Relaxed structures from a DFT study of Au at the coincidence interface of Cu(111) with Al-terminated α-Al2O3(0001)

They can include metastable forms and reference structures, such as a clean host or a free molecule. Learned potentials proposed many of the starting structures, and made any amorphous part.

A slab (Al32AuCu95O48), relaxed in r2SCAN with the first 29 atoms held:
176
Lattice="8.8491 2.1896 0 -6.3208 6.5688 0 0 0 36.88" pbc="T T F"
O 0.33 1.472 13.375
O -2.054 2.278 13.415
O 4.767 2.576 13.393
O 2.378 3.343 13.393
O -0.175 3.919 13.4
O -2.837 4.761 13.4
O 4.237 5.027 13.393
O -5.208 5.547 13.375
O 1.584 5.838 13.415
O -0.777 6.645 13.4
O -3.318 7.209 13.415
O 1.09 8.306 13.375
Al 1.89 1.812 13.943
Al 6.336 2.918 13.943
Al -1.263 5.108 13.944
Al 3.155 6.215 13.943
Cu -2.489 2.88 16.008
Cu 0.013 2.957 16.011
Cu -3.764 5.079 16.011
Cu 1.28 5.161 16.008
Cu -2.579 7.284 16.008
Cu -0.038 7.289 16.011
Cu 1.235 0.764 16.216
Cu 2.517 2.939 16.158
Cu 5.047 2.898 16.158
Cu 7.571 2.875 16.216
Cu 3.818 5.109 16.158
Cu 2.575 7.307 16.216
Cu -1.263 5.108 16.338
Al -3.158 3.284 6.501
Al 1.266 4.379 6.502
Al -6.319 6.568 6.502
Al -1.895 7.663 6.501
O -1.109 1.205 6.766
O 3.316 2.3 6.767
O 0.777 2.815 6.767
O -1.56 3.643 6.768
O 5.201 3.91 6.767
O -4.268 4.489 6.768
O 2.865 4.737 6.767
O 0.156 5.583 6.768
O -2.383 6.099 6.768
O -4.72 6.927 6.767
O 2.041 7.194 6.767
O -0.297 8.021 6.767
Al 1.898 1.824 7.719
Al 6.322 2.919 7.719
Al -1.263 5.108 7.721
Al 3.162 6.203 7.719
Al -0.631 2.554 7.955
Al 3.794 3.649 7.955
Al -3.791 5.838 7.955
Al 0.634 6.933 7.955
O 2.886 0.793 8.975
O 0.512 1.485 8.972
O 7.309 1.888 8.972
O 4.935 2.58 8.975
O 2.298 3.195 8.975
O -0.276 4.077 8.976
O 6.721 4.29 8.975
O -2.649 4.77 8.976
O 4.149 5.171 8.975
O 1.775 5.863 8.975
O -0.862 6.478 8.976
O 3.562 7.573 8.972
Al -3.159 3.284 9.88
Al 1.265 4.378 9.88
Al -6.319 6.568 9.873
Al -1.894 7.663 9.88
Al 1.899 1.825 10.304
Al 6.321 2.919 10.304
Al -1.263 5.108 10.306
Al 3.163 6.202 10.304
O -0.982 1.035 11.194
O 3.445 2.126 11.204
O 0.86 3.013 11.196
O -1.775 3.619 11.205
O 5.287 4.108 11.204
O -4.139 4.317 11.196
O 2.65 4.712 11.204
O 0.284 5.409 11.205
O -2.296 6.297 11.205
O -4.931 6.902 11.194
O 2.124 7.389 11.194
O -0.51 7.995 11.196
Al -0.633 2.554 12.204
Al 3.794 3.649 12.214
Al -3.79 5.84 12.204
Al 0.635 6.931 12.205
Al -6.319 6.568 12.437
Al 4.432 1.099 12.452
Al 1.267 4.37 12.451
Al 5.682 5.476 12.452
Cu -1.25 2.211 18.144
Cu -3.775 6.539 18.141
Cu 1.235 6.562 18.143
Cu 1.248 2.201 18.186
Cu 3.777 2.178 18.159
Cu 6.315 2.162 18.184
Cu -2.558 4.337 18.184
Cu 0.047 4.367 18.185
Cu 2.532 4.391 18.158
Cu 5.07 4.362 18.16
Cu -1.28 6.608 18.186
Cu 3.816 6.57 18.186
Cu 2.529 8.753 18.233
Cu 2.522 1.438 20.214
Cu -0.003 1.455 20.247
Cu 5.047 1.457 20.244
Cu -1.262 3.642 20.225
Cu 1.275 3.638 20.242
Cu 3.79 3.638 20.22
Cu 6.33 3.637 20.216
Cu -5.05 5.825 20.245
Cu -2.529 5.821 20.223
Cu -0.008 5.828 20.226
Cu 2.521 5.834 20.215
Cu 5.05 5.814 20.243
Cu 1.255 8.012 20.243
Cu 1.26 0.714 22.304
Cu -2.53 2.902 22.293
Cu -0.005 2.909 22.296
Cu 2.526 2.899 22.29
Cu 5.053 2.91 22.292
Cu 7.579 2.905 22.304
Cu -3.793 5.09 22.297
Cu -1.272 5.094 22.301
Cu 1.258 5.098 22.292
Cu 3.78 5.092 22.293
Cu -2.538 7.279 22.294
Cu -0.012 7.28 22.297
Cu 2.521 7.283 22.297
Cu -1.268 2.176 24.364
Cu 1.255 2.172 24.359
Cu 3.786 2.171 24.351
Cu 6.309 2.168 24.357
Cu -2.537 4.357 24.37
Cu -0.009 4.365 24.358
Cu 2.517 4.357 24.356
Cu 5.044 4.364 24.355
Cu -3.804 6.543 24.367
Cu -1.279 6.549 24.368
Cu 1.25 6.555 24.363
Cu 3.784 6.552 24.354
Cu 2.518 8.737 24.368
Cu -0.007 1.433 26.429
Cu 2.523 1.433 26.41
Cu 5.048 1.428 26.427
Cu -1.264 3.626 26.433
Cu 1.239 3.62 26.416
Cu 3.776 3.621 26.418
Cu 6.313 3.626 26.398
Cu -5.074 5.808 26.433
Cu -2.544 5.805 26.432
Cu -0.013 5.819 26.425
Cu 2.515 5.811 26.402
Cu 5.041 5.818 26.425
Cu 1.249 8.006 26.44
Cu 5.066 2.894 28.421
Cu 1.23 0.69 28.485
Cu -2.524 2.932 28.464
Cu -0.035 2.87 28.54
Cu 2.457 2.913 28.452
Cu 7.596 2.89 28.492
Cu -3.813 5.091 28.51
Cu -1.276 5.075 28.491
Cu 1.216 5.06 28.451
Cu 3.808 5.103 28.47
Cu -2.549 7.224 28.469
Cu 0.036 7.231 28.522
Cu 2.523 7.277 28.491
Cu 2.473 5.697 30.34
Cu 2.506 1.481 30.368
Cu 3.757 3.639 30.428
Cu 6.253 3.683 30.364
Au 5.063 1.419 30.623

A slab (Al32AuCu94O48), relaxed in r2SCAN with the first 29 atoms held:
175
Lattice="8.8491 2.1896 0 -6.3208 6.5688 0 0 0 36.88" pbc="T T F"
O 0.33 1.472 13.375
O -2.054 2.278 13.415
O 4.767 2.576 13.393
O 2.378 3.343 13.393
O -0.175 3.919 13.4
O -2.837 4.761 13.4
O 4.237 5.027 13.393
O -5.208 5.547 13.375
O 1.584 5.838 13.415
O -0.777 6.645 13.4
O -3.318 7.209 13.415
O 1.09 8.306 13.375
Al 1.89 1.812 13.943
Al 6.336 2.918 13.943
Al -1.263 5.108 13.944
Al 3.155 6.215 13.943
Cu -2.489 2.88 16.008
Cu 0.013 2.957 16.011
Cu -3.764 5.079 16.011
Cu 1.28 5.161 16.008
Cu -2.579 7.284 16.008
Cu -0.038 7.289 16.011
Cu 1.235 0.764 16.216
Cu 2.517 2.939 16.158
Cu 5.047 2.898 16.158
Cu 7.571 2.875 16.216
Cu 3.818 5.109 16.158
Cu 2.575 7.307 16.216
Cu -1.263 5.108 16.338
Al -3.159 3.283 6.498
Al 1.266 4.379 6.499
Al -6.319 6.568 6.501
Al -1.895 7.663 6.498
O -1.109 1.205 6.764
O 3.316 2.299 6.765
O 0.777 2.816 6.765
O -1.561 3.643 6.766
O 5.201 3.91 6.765
O -4.268 4.488 6.765
O 2.864 4.737 6.765
O 0.155 5.583 6.766
O -2.383 6.099 6.766
O -4.72 6.927 6.764
O 2.041 7.193 6.764
O -0.297 8.021 6.765
Al 1.898 1.824 7.716
Al 6.322 2.919 7.716
Al -1.263 5.108 7.719
Al 3.162 6.203 7.717
Al -0.631 2.554 7.953
Al 3.794 3.649 7.953
Al -3.791 5.838 7.953
Al 0.633 6.933 7.953
O 2.886 0.793 8.973
O 0.511 1.485 8.97
O 7.309 1.888 8.97
O 4.935 2.58 8.974
O 2.298 3.195 8.974
O -0.277 4.077 8.975
O 6.721 4.29 8.973
O -2.649 4.77 8.975
O 4.149 5.171 8.974
O 1.775 5.863 8.973
O -0.863 6.478 8.975
O 3.561 7.573 8.97
Al -3.159 3.284 9.878
Al 1.265 4.378 9.878
Al -6.319 6.568 9.872
Al -1.894 7.663 9.878
Al 1.899 1.825 10.302
Al 6.321 2.919 10.302
Al -1.263 5.108 10.305
Al 3.162 6.201 10.302
O -0.982 1.035 11.193
O 3.445 2.126 11.203
O 0.86 3.013 11.195
O -1.775 3.619 11.204
O 5.287 4.108 11.203
O -4.139 4.317 11.195
O 2.65 4.712 11.203
O 0.284 5.409 11.204
O -2.297 6.297 11.204
O -4.931 6.902 11.193
O 2.124 7.388 11.193
O -0.51 7.995 11.195
Al -0.633 2.554 12.204
Al 3.794 3.649 12.213
Al -3.79 5.84 12.204
Al 0.635 6.931 12.204
Al -6.319 6.568 12.437
Al 4.432 1.099 12.451
Al 1.267 4.37 12.451
Al 5.683 5.476 12.451
Cu -1.25 2.212 18.143
Cu -3.774 6.538 18.141
Cu 1.235 6.562 18.142
Cu 1.248 2.202 18.185
Cu 3.778 2.179 18.158
Cu 6.316 2.162 18.185
Cu -2.558 4.338 18.185
Cu 0.048 4.367 18.185
Cu 2.532 4.391 18.159
Cu 5.07 4.363 18.16
Cu -1.279 6.608 18.187
Cu 3.816 6.571 18.185
Cu 2.529 8.754 18.234
Cu 2.522 1.439 20.212
Cu -0.004 1.457 20.245
Cu 5.047 1.459 20.244
Cu -1.262 3.643 20.225
Cu 1.275 3.638 20.242
Cu 3.791 3.637 20.223
Cu 6.329 3.638 20.214
Cu -5.05 5.825 20.244
Cu -2.529 5.822 20.225
Cu -0.008 5.828 20.226
Cu 2.521 5.835 20.213
Cu 5.049 5.816 20.242
Cu 1.256 8.011 20.244
Cu 1.26 0.716 22.299
Cu -2.532 2.903 22.291
Cu -0.006 2.912 22.296
Cu 2.527 2.9 22.293
Cu 5.053 2.911 22.294
Cu 7.577 2.907 22.299
Cu -3.794 5.092 22.297
Cu -1.271 5.095 22.304
Cu 1.258 5.099 22.292
Cu 3.78 5.095 22.293
Cu -2.538 7.282 22.292
Cu -0.011 7.282 22.296
Cu 2.522 7.282 22.298
Cu -1.27 2.174 24.362
Cu 1.252 2.176 24.357
Cu 3.788 2.174 24.356
Cu 6.309 2.17 24.357
Cu -2.539 4.358 24.366
Cu -0.007 4.365 24.365
Cu 2.516 4.357 24.357
Cu 5.043 4.368 24.357
Cu -3.804 6.548 24.362
Cu -1.279 6.554 24.366
Cu 1.251 6.556 24.363
Cu 3.786 6.552 24.358
Cu 2.518 8.741 24.358
Cu -0.009 1.433 26.427
Cu 2.519 1.438 26.401
Cu 5.052 1.434 26.433
Cu -1.266 3.623 26.422
Cu 1.247 3.618 26.433
Cu 3.78 3.625 26.427
Cu 6.305 3.626 26.402
Cu -5.074 5.813 26.426
Cu -2.548 5.806 26.42
Cu -0.017 5.825 26.421
Cu 2.516 5.811 26.402
Cu 5.041 5.822 26.436
Cu 1.253 8.008 26.427
Cu 1.208 5.078 28.45
Cu 1.235 0.689 28.48
Cu -2.522 2.929 28.454
Cu -0.036 2.876 28.524
Cu 2.474 2.89 28.463
Cu 5.066 2.856 28.464
Cu 7.593 2.885 28.481
Cu -3.807 5.11 28.522
Cu -1.277 5.082 28.465
Cu 3.8 5.119 28.465
Cu -2.518 7.236 28.451
Cu 0.014 7.26 28.524
Cu 2.512 7.291 28.482
Cu 2.569 1.398 30.34
Cu 6.311 3.68 30.341
Cu 2.453 5.78 30.34
Au 3.779 3.622 30.619
